First-principles data

- Zr2VWSe8, sheet, +1.2% biaxial strain in its plane: DFT (PBEsol) (remark: not the ground state) work function Φ 5.14 eV